Ca3 Cl3 S2 Se1 Tl3 [Cm, monoclinic], uniaxially strained by -1% along [100] | DD-r²SCANH | theoretical smallest direct gap 4.259 eV